Calculated properties

TaRe3Be8 in P3m1 | r²SCAN | average Bader volume per Ta atom: 13.7 Å³ | average Bader volume per Re atom: 25.6 Å³ | average Bader volume per Be atom: 3.3 Å³
MgRh2IrB in P4/mmm, Ir-193 Mossbauer data | r²SCAN | Ir isomer shift relative to Ir metal: -0.25 mm/s
Y4AuC2S in P-6m2 | r²SCAN | density of states at the Fermi energy: 0.39 per eV per atom
TlAgSeCl6 in P312 | r2SCAN+rVV10 | average volume per atom: 28.7 Å3/atom
NaNiAl3Cl12 in P21/c | r2SCAN+U+rVV10 shifted to the HSE06 gap | threshold energy for direct absorption of 1 per micrometer: 4.75 eV | calculated offset of the absorption onset above the band gap: 0.22 eV | threshold energy for direct absorption of 10 per micrometer: 7.67 eV | direct-transition absorption coefficient α(589 nm): 0.00 per μm | η_max of an ideal 0.5 μm thick solar cell (direct transitions only): 0.0 %
TaNb2Ru in F-43m | r²SCAN | Nb–Nb nearest-neighbor distance: 2.78 Å | Nb–Ru nearest-neighbor distance: 2.78 Å | Ta–Nb nearest-neighbor distance: 2.78 Å
Sr2Cr2OSe2F2 in I4/mmm | r²SCAN | CBM effective mass: 0.84 m₀
Nb3Rh in Fm-3m | r²SCAN | optical absorption per unit volume of a small spherical particle in water between 400 and 700 nm: 8.3 μm²/μm³ | optical absorption per unit volume of a small spherical particle in water between 700 and 1350 nm: 1.8 μm²/μm³